First-principles data

Within r²SCAN+rVV10, CF4 on hydroxylated wurtzite ZnO (10-10) with 3.0 on-top OH, 3.0 bridging OH and 3.0 co-adsorbed H2O molecules per nm² (coverage 0.75 × 10¹⁴ cm⁻², molecular state) (remark: not checked against measurements) is found to have an energy of adsorption, negative when adsorption is favorable of -0.31 eV.

benzene adsorbed on TiN(111), with a full layer of O in the places of the next N, and H on one O in three (coverage 1.08 × 10¹⁴ cm⁻², molecular state) was studied in rev-vdW-DF2 (remark: not checked against measurements; an idealized termination), where its energy of adsorption, negative when adsorption is favorable equals -0.48 eV.